Calculated properties

CdO (Fm-3m, #225), +0.8% biaxial strain parallel to (001) / PET-OMAD-S (machine-learned potential) / lowest optical phonon at the zone centre (negative if imaginary) 240.9 cm⁻¹
In5PAs2Sb2 (C2/m), +2.25% shear strain between [001] and [010] / DFT (r2SCAN) / lowest optical phonon at the zone centre (negative if imaginary) 38.37 cm⁻¹
InAlGa2TeSe3 (Cm, #8), +1.6% biaxial strain parallel to (100) / rVV10 / lowest optical phonon at the zone centre (negative if imaginary) 44.46 cm⁻¹
HfPdAgAl (F-43m, #216), pressure: 20 GPa / DFT (PBEsol) / lowest optical phonon at the zone centre (negative if imaginary) 132.9 cm⁻¹
TaCo2P2 (P-3m1, #164) / DFT (r2SCAN) / lowest optical phonon at the zone centre (negative if imaginary) 143.7 cm⁻¹
NaCdPSe4 (I-4, #82) / DFT (PBEsol) / lowest optical phonon at the zone centre (negative if imaginary) 15.74 cm⁻¹ / mean electronic relative permittivity 5.283 / long-wavelength refractive index (mean over directions) 2.299 / birefringence (extraordinary less ordinary index) -0.016
CuAgZnGeS4 (I-4, #82) / HISS / lowest optical phonon at the zone centre (negative if imaginary) 65.52 cm⁻¹
CsRbS2 (Pmc21) / DFT (r2SCAN) / lowest optical phonon at the zone centre (negative if imaginary) 28.13 cm⁻¹ / mean electronic relative permittivity 3.519 / long-wavelength refractive index (mean over directions) 1.876
Ta2NbRh9 (P-3m1) / hybrid DFT (HSE06) / lowest optical phonon at the zone centre (negative if imaginary) 99.90 cm⁻¹
gamma-Mg2GeO4, pressure: 9 GPa / PET-OMat-S (machine-learned potential) / lowest optical phonon at the zone centre (negative if imaginary) 208.8 cm⁻¹ / mean lattice thermal conductivity at 300 K 43.76 W/(m K) / mean lattice thermal conductivity at 300 K with a single isotope of each element 46.48 W/(m K)
Co2PtPdSi2 (P4mm, #99), [110] axis strained uniaxially by +2.25% / DFT (PBEsol) / lowest optical phonon at the zone centre (negative if imaginary) 88.62 cm⁻¹
V8Pd (I4/mmm), at 1.5 GPa / MEAM (force field) / lowest optical phonon at the zone centre (negative if imaginary) 133.9 cm⁻¹
ordered AlTe0.5Se0.5 (P-6m2, #187) / optPBE-vdW / lowest optical phonon at the zone centre (negative if imaginary) 17.13 cm⁻¹
Rb2CsKAg4S4 (C2/m, #12), -1% biaxial strain parallel to (100) / DFT (PBEsol) / lowest optical phonon at the zone centre (negative if imaginary) 44.73 cm⁻¹
La2InNiB2N2 (P-4m2, #115) / DFT (PBEsol) / lowest optical phonon at the zone centre (negative if imaginary) 51.45 cm⁻¹
ordered ReS0.5Se1.5 (P-3m1, #164) / vdW-DF-cx / lowest optical phonon at the zone centre (negative if imaginary) -205.5 cm⁻¹
TiRhGe (P-62m) / DFT (PBEsol) / lowest optical phonon at the zone centre (negative if imaginary) -35.02 cm⁻¹
In5AlAs2Sb4 (P3m1, #156), +2% biaxial strain parallel to (0001) / DFT (PBEsol) / lowest optical phonon at the zone centre (negative if imaginary) 23.67 cm⁻¹
MgLa2Y (P4/mmm) / DFT (r2SCAN) / lowest optical phonon at the zone centre (negative if imaginary) -27.36 cm⁻¹
Cs2AgIrCl6 (P-3m1) / PET-OMAD-S (machine-learned potential) / lowest optical phonon at the zone centre (negative if imaginary) 39.83 cm⁻¹
HfNiSi2 (P4/nmm, #129) / hybrid DFT (HSE06) / lowest optical phonon at the zone centre (negative if imaginary) 110.0 cm⁻¹
MgYScCo2 (I-4m2) / DFT (PBEsol) / lowest optical phonon at the zone centre (negative if imaginary) 108.7 cm⁻¹
full-Heusler Co2FeAl, [111] axis strained uniaxially by -0.75% / SevenNet-0 (machine-learned potential) / lowest optical phonon at the zone centre (negative if imaginary) 177.6 cm⁻¹
Fe2P2O7 (C2/m) / DFT (PBEsol) / lowest optical phonon at the zone centre (negative if imaginary) 55.05 cm⁻¹